DFT results

ωB97M-V//r2SCAN+rVV10 run on OH-terminated amorphous Al₂O₃ (7.2 OH nm⁻²), reaction O-[C2H5]* + MoO2Cl2 → O-MoO2Cl* + [C2H5]Cl at a full inhibitor layer of iodoethane (bound by EtI + H* → C2H5* + HI; 4.5 per nm²), simulation cell cross-section 1.11 nm² (remark: not checked against measurements; from a constrained structure, not a true saddle; one patch of a glass that a learned potential made; the slab has a lower form) finished: apparent activation energy relative to the separated reactants = 0.83 eV, activation energy from the adsorbed state = 1.90 eV
transition-state theory on HSE06-D3(BJ)//r2SCAN+rVV10 run on native cobalt oxide, modelled as wurtzite CoO(0001) with 5.7 bridging OH/nm², tetrakis(dimethylamido)hafnium adsorbed on a full inhibitor layer of acetylacetone (enol) (bound by Hacac + OH* → C5H7O2* + H2O; 2.8 per nm²), lateral cell area 1.40 nm², under 10 Pa of gas (remark: not checked against measurements; with estimated vibrations) finished: log10(θ) at adsorption-desorption equilibrium for the intact molecule, 250 °C, reactions ignored = -9.3
optB88-vdW//rev-vdW-DF2 run on the reaction Ir(EtCp)(cod)* → Ir(EtCp)* + cod* on Ir(111), cod: 1,5-cyclooctadiene (remark: this method puts whole depositions too far uphill) finished: reaction energy relative to isolated adsorbed species, without coadsorbate interactions = -2.02 eV
ωB97M-V/SMD//B3LYP-D4 run on the aqueous oxidation of the In-P bond of In(OH)2(H2O)-PH2 (a cluster model of InP) by H2O2 with H3O⁺, 3 further explicit waters, etchant at 1 mol/L, its parts already together, multistep oxidation (remark: this method missed its lab check; includes the metal's uptake of water; the metal may hold too few waters) finished: Eel(product complex) − Eel(separated reactants) = -438.3 kJ/mol